Formula & Space group & Theory & Result \\
\hline
orthorhombic SnReO$_4$Cl & Pmn2$_1$ & r²SCAN+rVV10 & average net Bader charge per Sn atom 1.52 e; average net Bader charge per Re atom 2.97 e; average net Bader charge per O atom -0.95 e; average net Bader charge per Cl atom -0.68 e \\
KNa2LiFe2Ti2Si8O24 & Cc & r²SCAN+U & average net Bader charge per O atom -1.58 e \\
Fr3RbF4 & Cmmm & DFT (r2SCAN) & average net Bader charge per Fr atom 0.90 e; average net Bader charge per Rb atom 0.89 e; average net Bader charge per F atom -0.90 e \\
monoclinic Pd$_4$Pt$_3$Ag & C2/m & DFT (r2SCAN) & average net Bader charge per Pd atom 0.08 e; average net Bader charge per Pt atom -0.17 e; average net Bader charge per Ag atom 0.19 e \\
tetragonal Ba$_5$Rh$_2$Au & I4/mcm & DFT (r2SCAN) & average net Bader charge per Ba atom 0.95 e; average net Bader charge per Rh atom -1.57 e; average net Bader charge per Au atom -1.60 e \\
trigonal Rb$_2$Sc$_2$In$_2$O$_7$ & P$\bar{3}$1m & DFT (r2SCAN) & average net Bader charge per Rb atom 0.84 e; average net Bader charge per Sc atom 2.11 e; average net Bader charge per In atom 1.82 e; average net Bader charge per O atom -1.36 e \\
monoclinic AgCd$_3$PS$_6$ & Cc & DFT (r2SCAN) & average net Bader charge per Ag atom 0.46 e; average net Bader charge per Cd atom 0.96 e; average net Bader charge per P atom 1.54 e; average net Bader charge per S atom -0.81 e \\
trigonal ordered BaSr$_{1.5}$Ca$_{0.5}$MgSi$_2$O$_8$ & P3m1 & DFT (r2SCAN) & average net Bader charge per Ba atom 1.62 e; average net Bader charge per Sr atom 1.62 e; average net Bader charge per Ca atom 1.63 e; average net Bader charge per Mg atom 1.77 e; average net Bader charge per Si atom 3.30 e; average net Bader charge per O atom -1.65 e \\
Sc3MgO & Cm & DFT (r2SCAN) & average net Bader charge per Sc atom 0.63 e; average net Bader charge per O atom -1.53 e \\
hexagonal Mg$_6$AgIn$_2$ & P$\bar{6}$2m & DFT (r2SCAN) & average net Bader charge per Mg atom 1.41 e; average net Bader charge per Ag atom -3.34 e; average net Bader charge per In atom -2.55 e \\
triclinic Mg$_2$B$_2$O$_5$ & P1 & DFT (r2SCAN) & average net Bader charge per Mg atom 1.77 e; average net Bader charge per B atom 2.43 e; average net Bader charge per O atom -1.68 e \\
tetragonal NiPt$_{12}$In$_3$ & P4/mmm & DFT (r2SCAN) & average net Bader charge per Ni atom 0.62 e; average net Bader charge per Pt atom -0.34 e; average net Bader charge per In atom 1.15 e \\
tetragonal Ca$_2$Pt$_4$GeAs$_3$ & P$\bar{4}$m2 & DFT (r2SCAN) & average net Bader charge per Ca atom 1.47 e; average net Bader charge per Pt atom -0.81 e; average net Bader charge per Ge atom 0.38 e; average net Bader charge per As atom -0.02 e \\
tetragonal KAg$_2$AsO$_4$ & I$\bar{4}$2m & DFT (r2SCAN) & average net Bader charge per K atom 0.85 e; average net Bader charge per Ag atom 0.64 e; average net Bader charge per As atom 2.75 e; average net Bader charge per O atom -1.22 e \\
orthorhombic GaBi & Cmcm & r²SCAN+rVV10 & average net Bader charge per Ga atom 0.00 e; average net Bader charge per Bi atom 0.00 e \\
tetragonal Ca$_2$NiPt$_4$Ga$_3$ & P$\bar{4}$m2 & DFT (r2SCAN) & average net Bader charge per Ca atom 1.45 e; average net Bader charge per Ni atom 0.08 e; average net Bader charge per Pt atom -1.13 e; average net Bader charge per Ga atom 0.51 e \\
tetragonal BaLa$_2$Cr$_2$O$_7$ & I4/mmm & r²SCAN+U & average net Bader charge per Ba atom 1.56 e; average net Bader charge per La atom 2.10 e; average net Bader charge per Cr atom 1.85 e; average net Bader charge per O atom -1.35 e \\
triclinic CaCo$_2$(PO$_4$)$_2$ & P$\bar{1}$ & r²SCAN+U & average net Bader charge per Ca atom 1.69 e; average net Bader charge per Co atom 1.43 e; average net Bader charge per P atom 3.87 e; average net Bader charge per O atom -1.54 e \\
hexagonal RbGe$_3$TaO$_9$ & P$\bar{6}$c2 & DFT (r2SCAN) & average net Bader charge per Rb atom 0.91 e; average net Bader charge per Ge atom 2.53 e; average net Bader charge per Ta atom 3.13 e; average net Bader charge per O atom -1.29 e \\
tetragonal ordered Zr$_2$Ga$_{0.5}$Al$_{0.5}$ & P4/mcc & DFT (r2SCAN) & average net Bader charge per Zr atom 0.73 e; average net Bader charge per Ga atom -1.56 e; average net Bader charge per Al atom -1.37 e \\
tetragonal K$_2$NaOI & P4/mmm & r²SCAN+rVV10 & average net Bader charge per K atom 0.78 e; average net Bader charge per Na atom 0.84 e; average net Bader charge per O atom -1.56 e; average net Bader charge per I atom -0.84 e \\
monoclinic Ca$_2$Pd$_3$As$_2$ & C2/m & DFT (r2SCAN) & average net Bader charge per Ca atom 1.40 e; average net Bader charge per Pd atom -0.48 e; average net Bader charge per As atom -0.67 e \\
rhombohedral Au$_4$Zn$_3$ & R$\bar{3}$ & DFT (r2SCAN) & average net Bader charge per Au atom -0.49 e; average net Bader charge per Zn atom 0.65 e \\
tetragonal LaFeP & P4/nmm & r²SCAN+rVV10 & average net Bader charge per La atom 1.12 e; average net Bader charge per Fe atom 0.12 e; average net Bader charge per P atom -1.24 e \\
Ti3O(PO4)3 & P21/m & r²SCAN+U & average net Bader charge per Ti atom 2.34 e; average net Bader charge per P atom 3.90 e; average net Bader charge per O atom -1.44 e \\
C14 Laves phase TiFe$_2$ & - & DFT (r2SCAN) & average net Bader charge per Ti atom 1.28 e; average net Bader charge per Fe atom -0.64 e \\
monoclinic C$_{14}$H$_{18}$BrF$_2$NO$_3$ & P2$_1$ & r²SCAN+rVV10 & average net Bader charge per C atom 0.37 e; average net Bader charge per H atom 0.06 e; average net Bader charge per O atom -1.20 e; average net Bader charge per N atom -1.29 e; average net Bader charge per Br atom -0.06 e; average net Bader charge per F atom -0.68 e \\
Mg4GaSn3 & Pmm2 & DFT (r2SCAN) & average net Bader charge per Mg atom 1.51 e; average net Bader charge per Ga atom -1.37 e; average net Bader charge per Sn atom -1.56 e \\
monoclinic Y$_4$Pt$_2$O & P2$_1$/m & DFT (r2SCAN) & average net Bader charge per Y atom 1.64 e; average net Bader charge per Pt atom -2.55 e; average net Bader charge per O atom -1.48 e \\
tetragonal Ca$_2$Cu$_3$AgGa$_4$ & P$\bar{4}$m2 & DFT (r2SCAN) & average net Bader charge per Ca atom 1.40 e; average net Bader charge per Cu atom -0.53 e; average net Bader charge per Ag atom -0.55 e; average net Bader charge per Ga atom -0.16 e \\
orthorhombic MnTh$_2$N$_3$ & Immm & DFT (r2SCAN) & average net Bader charge per Mn atom 0.85 e; average net Bader charge per Th atom 2.20 e; average net Bader charge per N atom -1.75 e \\
orthorhombic Y$_3$SbSe & Pnma & r²SCAN+rVV10 & average net Bader charge per Y atom 1.28 e; average net Bader charge per Sb atom -2.10 e; average net Bader charge per Se atom -1.74 e \\